Simulation summary

GGA-PBEsol run on trigonal Pt9LiAg2 intermetallic (P-3m1, trigonal) finished: mean density of states in a window of roughly ±0.4 eV centred on EF = 0.784 states/eV per atom, mixing energy relative to Pt3Ag and Pt3Li in the Pm-3m structure = 11.99 meV atom⁻¹
SOGGA11 run on tetragonal AsSSc (P4/nmm, tetragonal), neutral S_As center, 48-atom cell, from the pure elements (remark: doubtful: it includes the strain energy of another functional's geometry) finished: energy of formation = 0.36 eV
PET-MAD-S 1.6 (machine-learned potential) run on rhombohedral Ag3CuGe4P4S4 (R3m, rhombohedral) finished: Hill shear modulus = 29.55 GPa, Hill-averaged Young's modulus = 77.44 GPa, C11 = 99.38 GPa, C12 = 42.79 GPa, C13 = 46.20 GPa, C33 = 157.8 GPa
SOGGA run on tetragonal Y3Ru2Au intermetallic (P4/mmm, tetragonal), Li_Au center, 1 in 4 (remark: doubtful: it includes the strain energy of another functional's geometry) finished: substitution energy E_sub = 1.37 eV
BEEF-vdW run on Ti4C2SnPb (P2/m) finished: theoretical band-gap energy = 0.00 eV
r²SCAN run on Ra2ZnBi2 (C2/c) finished: lattice constant a = 10.49 angstrom, b-axis length = 14.84 angstrom, c lattice constant = 7.287 angstrom
PET-OMAD-S (machine-learned potential) run on orthorhombic Ru5AuGa6 intermetallic (Immm, orthorhombic), (001) face, 6.4 Å film finished: γ_surf = 1.76 J/m2
r²SCAN run on Ca3WN3 (P63/m), P substituting for N, 1 in 12 finished: lattice constant a = 7.612 angstrom, c lattice constant = 5.126 angstrom, average distance from the dopant atom to the nearest neighboring atom = 2.332 angstrom, relative change in volume per atom = 3.465 %
SG4 run on monoclinic Sr2AgGa intermetallic (P2_1/m, monoclinic) finished: mean density of states in a window of roughly ±0.4 eV centred on EF = 0.732 states/eV per atom
TASK run on trigonal Ta2NbFe8Ga intermetallic (P3m1, trigonal), neutral V_Ta center (next to 12 Fe, 1 Ga and 3 Nb), 36-atom cell (remark: doubtful: the result may have an error that comes from the set-up or the analysis) finished: net μ_spin per cell = 11.57 μ_B
r²SCAN run on tetragonal calcium palladium manganese germanide (CaPdMnGe2) (I-4m2, tetragonal), (100) face, 4.1 Å film finished: net spin moment = 0.85 μB/atom
r²SCAN+D3(BJ) run on monoclinic HfSe2TaTe4Zr (Cm, monoclinic) finished: E_f = -0.97 eV atom⁻¹